Formula & Space group & System & Method & Remark & Result \\
\hline
4H-SiC & P63mc & Ge on Si's site next to interstitial H, 4H polytype, charge 0, spin 1/2, on the quasi-cubic site of Si, about Cs symmetry, nucleus: C with 4 Si at 1.88 to 1.90 Å, 2.3 Å from the atom with the most spin & DD-PBE0 on HSE06 geometries & this charge is never the stable one & ¹³C Fermi contact term a 16.2 MHz; ¹³C anisotropic hyperfine parameter b (A∥ = a + 2b) 4.66 MHz; ∫(ρ↑ − ρ↓) dV over the atom's Voronoi cell 0.041 electrons \\
Si–Si bond cleavage in the SiGe cluster model SiH$_{2}$(OH)-Si(SiH$_{3}$)$_{2}$GeH$_{3}$ by F⁻ in aqueous solution & - & 3 further explicit waters, etchant at 1 mol/L, associative path & ωB97M-V/C-PCM//B3LYP-D4 & this method missed its lab check & ΔG‡ at 25 °C (maximum rise in G from the reactants or any prior minimum) 31.7 kJ mol⁻¹; log10 of the per-bond transition state theory rate in s⁻¹ at 25 °C in 1 M etchant 7.2 \\
gas-phase dissociative electron attachment e⁻ + RuMe → Ru⁻ + CH3 & - & - & ωB97M-V//ωB97X-D3(BJ) & not checked against measurements; an atom's spin-orbit lowering may be too small & minimum energy thermochemically required for the reaction at 0 K 1.40 eV \\
OH-terminated α-cristobalite SiO$_{2}$(101), 4.9 single SiOH/nm² & - & reaction O-Mo(NtBu)2(NMe2)* + H → O-Mo(NtBu)2(NMeCH2)* + H2 (hydrogen abstraction by a radical; following O-H* + Mo(NtBu)2(NMe2)2 → O-Mo(NtBu)2(NMe2)* + HNMe2; the grafted Mo is bonded to one O of the surface), 1.63 nm² cell & RPBE//r2SCAN+rVV10 & not checked against measurements; no saddle was found & overall barrier height, largest energy difference between any state and a later, higher one, counting desorption 0.05 eV \\
cubic aluminium (Al) & Fm-3m & substitutional-interstitial Ru-N pair (Ru on the Al site), 108-site supercell, 4.29 Å apart, sharing 1 host neighbour, N beside 4 Al & r2SCAN & not checked against measurements; may not be converged with the k-mesh & E$_{b}$ (positive if bound) 0.037 eV \\
InGaZnO$_{4}$ (amorphous, quench rate = 270 K/ps) & - & Ga atom (bonded to 4 O; 3.91 Å from the defect) at an O vacancy holding two H (charge +2; as one H on metal and a hydroxyl; the missing O was bonded to 2 Ga and 1 Zn; nearest metals Ga at 1.8 Å, Zn at 1.9 Å, Ga at 2.4 Å, In at 2.8 Å and Zn at 3.6 Å) & r2SCAN & such values missed their lab check; a learned potential made the glass; includes a lasting rearrangement of the glass; the sign means little, as η is near 1 & NQCC C_Q for Ga-71 -6.5 MHz; EFG tensor asymmetry 0.96 \\
Cu at the Σ17 (530)[001] symmetric tilt grain boundary in bcc Mo & - & one solute atom per 0.87 nm² & PBEsol & the same calculation in r2SCAN missed its lab check & minimum segregation energy over all sites, relative to a substitutional site in bulk Mo (negative if bound) -0.80 eV \\
the product complex of the gas-phase abstraction Nb(CH3)3Cl2 + SiH3 → Nb(CH3)3Cl + SiH3Cl & - & doublet & ωB97X-D3(BJ) & - & entropy relative to the separated reactants at 298 K and 1 bar -147.3 J/(mol K); Nb–Si bond length (additional bond between the reactants) 2.78 Å; Nb-Si Mayer bond order (extra bond between the reactants) 0.33; Nb–H bond length (additional bond between the reactants) 2.33 Å; Nb-H Mayer bond order (extra bond between the reactants) 0.13; total Hirshfeld charge of the reactant 1 fragment -0.15 e \\
otherwise clean GaN(10-10) & - & band of the bend of GaH bonded to three N (mixed with the skeletal bend at NH bonded to three Ga; one mode per cell) at the reacting site before the step H* + H* → H2(g) (at two bonded surface atoms (Ga-H and N-H)), 1.3 nm² cell & PBEsol & not checked against measurements; rough, from few k-points & IR intensity per cell summed over both in-plane directions 8.6 km/mol \\
the gas-phase abstraction HfCl4 + SiCl3 → HfCl3 + SiCl4 & - & - & PW6B95-D3(BJ)//ωB97X-D3(BJ) & the same calculation in ωB97M-V missed its lab check on activation energies; the saddle lies below the separated products; strong spin-orbit coupling is left out & enthalpy of activation at 298 K (doublet pathway, from separated reactants) 20.9 kJ mol⁻¹ \\
SiO$_{2}$/strained-Si$_{0.75}$Ge$_{0.25}$(001) (in-plane lattice constant of Si) & - & mean line of the regular Si atoms inside the Si0.75Ge0.25 in a stack & PBEsol on HSE06 geometries & one small model of the interface; the alloy is an ordered stand-in; the frozen core made Si's shifts 12% too large in test molecules & spread (standard deviation) of initial-state 2p core-level shifts among silicon atoms 0.09 eV \\
Cu(111)-mediated dissociation Si(CH$_{3}$)(OC(CF$_{3}$)(CHC(CF$_{3}$)(O)))_ad → SiOC(CF$_{3}$)(CHC(CF$_{3}$)(O))_ad + CH$_{3}$_ad & - & - & r2SCAN+rVV10//rev-vdW-DF2 & the same calculation in rev-vdW-DF2 missed its lab check & forward barrier E$_{a}$,fwd, referenced to the adsorbed reactant 1.73 eV \\
one Xe atom on free-standing graphene with a six-atom hole (one ring) whose 6 rim atoms are replaced by N & - & - & transition-state theory on rev-vdW-DF2 on r2SCAN+rVV10 geometries & not checked against measurements; rough, by a factor of ten or more; no tunnelling & log10 of the permeation rate per pore in s⁻¹ from the gas at 1 bar and 25 °C -29.1; log10 of the permeation rate per pore in s⁻¹ from the gas at 1 bar and 400 °C -9.7 \\
elemental silicon (Si) & - & substitutional gold dopant (Au$_\text{Si}$), charge -1, atom: Si with 3 Si at 2.31 to 2.35 Å and 1 Au at 2.38 Å, 2.4 Å from the defect & r2SCAN ΔSCF & such values missed their lab check; the ground state's spin is unsure; one k-point can split like atoms by about 0.3 eV; the frozen core may make Si's shifts 10 to 20% too large & E$_{B}$(Si 2p) − E$_{B}$(Si 2p, perfect crystal) -0.81 eV; Si 2p BE shift due to initial-state effects, relative to the perfect lattice -0.66 eV; screening contribution to the Si 2p binding-energy shift with respect to the pristine crystal -0.15 eV \\
gas-phase reaction GaI2 → GaI + I & - & - & r2SCAN-D4//PBE0-D3(BJ) & not checked against measurements & DH_298 (bond dissociation enthalpy) 120.2 kJ mol⁻¹ \\
substitutional F on the O site in amorphous In-Zn-O (In:Zn = 5:1) & - & at an O site originally bonded to Zn at 1.86 Å, Zn at 1.98 Å, In at 2.04 Å, Fermi level at the conduction band minimum, against ½F2 and ½O2 & DD-PBE0 & a learned potential made the glass; not checked against measurements; one site in one model & charged-state formation energy (q = +1) -1.45 eV \\
clean NiSi(010) surface (indexed in Pnma with b as the shortest axis) & - & C atom (bonded to 2 H, C and Ga; one of 2 alike) of intact adsorbed GaEt3, coverage 0.89 per nm² & r2SCAN on r2SCAN+rVV10 geometries & the thin slab distorts; the surface is metastable, as it has a lower form; partly dissociated, with a bond stretched by over 18%; at best metastable, as a reacted form is lower & Bader charge on C in the ground state -0.35 e; final-state Bader charge of C, including the core-hole charge -1.14 e; Bader electrons gained by the adsorbate upon core-hole creation (overestimates the charge transfer) 0.52; initial-state C 1s CLS range over like atoms (max − min) 0.13 eV \\
intermediate for Ge-Si bond breaking in wet etching of SiGe by aqueous HF$_{2}$⁻ (cluster model GeH(OH)$_{2}$-SiH$_{3}$) & - & 3 further explicit waters, etchant at 1 mol/L, direct path with no adduct; at this point: with the bond broken and a new group on the center & B3LYP-D4/C-PCM & - & germanium–silicon separation along the bond to the leaving group 4.249 Å; interatomic distance between Ge and F in the new bond 1.784 Å; angle θ between the newly formed bond and the bond to the leaving group (LG) 72 degrees \\
monoclinic HfO2 & P21/c & Pd on Hf's site & r2SCAN & the spin is unsure & local magnetic moment on the Pd atom in charge state -3, within its PAW sphere 0.74 μB \\
the reaction SiF2I2* → SiFI2* + F* on Si-terminated tetragonal MoSi2(112) & - & - & rev-vdW-DF2 & this method missed its lab check & forward barrier E$_{a}$,fwd, referenced to the adsorbed reactant 0.77 eV; energy of the activated complex relative to the reactant in the gas phase 0.22 eV \\
atomic oxygen on an unsupported MoS$_{2}$ monolayer & - & coverage 0.72 per nm² & RPBE-D3//r2SCAN+rVV10 & not checked against measurements & adsorption energy, defined as E(adsorbate/surface) − E(surface) − E(free adsorbate) -3.40 eV; E(adsorbate/surface) − E(surface) − ½E(O$_{2}$) -0.50 eV \\
an O vacancy holding one H in amorphous In-Zn oxide (In:Zn = 1:2) & - & mean over 6 sites with 2 In + 2 Zn around the site & HSE06 & a learned potential made the glass; not checked against measurements; the RPA puts such levels lower in energy; some of its traps are shallow in r2SCAN, and may ionise in a larger cell & (1+/1−) thermodynamic transition level below the conduction band edge -0.94 eV; E$_{c}$ − E(+1/-1), both charge states taken after any downhill hop -0.99 eV \\
CrCl → Cr + Cl (gas phase) & - & - & B2GP-PLYP-D3(BJ)//ωB97X-D3(BJ) & not checked against measurements & bond cleavage energy at 0 K 3.84 eV \\
adsorbed cyclic CH(CH$_{2}$CH$_{3}$)CH$_{2}$CH$_{2}$CH$_{2}$CH$_{2}$ on the NiAl(110) surface exposing both Al and Ni & - & - & RPBE//rev-vdW-DF2 & the same calculation in rev-vdW-DF2 missed its lab check & energy of adsorption (negative = exothermic) 0.33 eV; E$_{f}$ (vs. CH$_{4}$(g), H$_{2}$(g)) 6.00 eV \\
bare Ir(111) & - & surface Ir atom (bonded to 9 Ir, and to Zn of the adsorbate; level with the adsorbate-free surface's top heavy atom; one of 3 alike) beside reacted ZnMe2 (split into CH3Zn (on Ir) and CH3 (on Ir)), coverage 0.98 per nm² & PBEsol ΔSCF on r2SCAN+rVV10 geometries & its lab check passed, but had no case like this; other products may be lower & Ir 4f7/2 core-electron binding energy (CEBE) from E$_{F}$ on a scale anchored to one measured line 60.31 eV; ΔE$_{B}$(Ir 4f7/2) relative to the substrate line -0.49 eV \\
gaseous B(OMe)2 & - & name: dimethoxoboron & ωB97M-V//ωB97X-D3(BJ) & not checked against measurements & vertical ionization energy 7.75 eV; adiabatic IE 5.88 eV; EA_v 0.20 eV; EA_ad 0.54 eV; negative-ion vertical detachment energy 0.90 eV \\
adsorbate-free monoclinic WO$_{3}$(001) surface & - & ordered monolayer of the thiol C12H26S (R-SH → RS* + H*, R = dodecyl, H* on a surface anion), 1.84 molecules per nm², 1 per cell & rev-vdW-DF2 & this kind of calculation missed its lab check; protons moved, so the layer isn't quite the equation's product & molecular layer thickness, taken as the vertical distance from the uncoated surface's top atom to the layer's top atom, H not counted 5.7 Å \\
TiO$_{2}$ (anatase, 16 f.u.) with Ti partially replaced by 1 Al and 1 Ta & - & lowest arrangement found, stress-free, space group Pmm2, the ideal anatase cell's axes a ≤ b & PBEsol on r2SCAN+rVV10 geometries & not checked against measurements & mean Born dynamical charge of titanium in the a direction 6.49 e; ⟨Z*$_{bb}$⟩ of Ti 6.40 e; avg. Ti Born effective charge (BEC, cc component) 5.55 e; mean Born dynamical charge of aluminum in the a direction 3.64 e; ⟨Z*$_{bb}$⟩ of Al 3.70 e; avg. Al Born effective charge (BEC, cc component) 3.67 e \\
freestanding (001)-oriented Hf$_{0.5}$Zr$_{0.5}$O$_{2}$ thin film 6 cation layers thick, cut from the ferroelectric orthorhombic Pca2_1 phase & - & polar axis c, Hf and Zr in alternate planes, with 2 × (O replaced by 2 F) on each face per 26 Å² cell, faces named by its polarization as cut & LDA on r2SCAN+rVV10 geometries & not checked against measurements; the film left that phase as it relaxed, and what it became depends on the search; rough, as the bare film leaves this phase & oxygen-to-fluorine substitution energy of the bare film per O replaced by 2 F (reactant HF, byproduct H$_{2}$O, negative if favorable) -2.880 eV \\
a-SiOₓ (x = 1.5, Si$_{44}$O$_{66}$ model) & - & one H2 molecule & PBE0-D3(BJ) on r2SCAN+rVV10 geometries & not checked against measurements; the glass is a bond-switching model & median permeation barrier over 5 cells (highest point on the lowest-barrier path through the glass, relative to the free gas) 0.28 eV; median E$_{a}$ for diffusion (highest transition state on the easiest route through the glass vs. the most stable site, n = 5 cells) 0.45 eV \\
CH3 adsorbed on N-terminated ε-TaN(10-11) & - & - & detailed balance with unit sticking on RPBE//rev-vdW-DF2 & the same calculation in rev-vdW-DF2 missed its lab check on binding energies & log10 k$_{des}$ (s⁻¹) at 200 °C -7.7; log10 k$_{des}$ (s⁻¹) at 300 °C -3.7; log10 k$_{des}$ (s⁻¹) at 400 °C -0.8 \\
gaseous AuCl & - & name: gold monochloride & binary-encounter-Bethe (BEB) theory on Hartree-Fock orbitals with an ωB97M-V threshold & not checked against measurements; its ionization threshold is unsure; Hartree-Fock's electronic state may differ from DFT's & total electron ionization cross section at 12 eV 0.629 Å²; total electron ionization cross section at 15 eV 1.83 Å²; total electron ionization cross section at 20 eV 4.11 Å²; total electron ionization cross section at 30 eV 6.93 Å²; total electron ionization cross section at 50 eV 9.11 Å²; total electron ionization cross section at 70 eV 9.52 Å² \\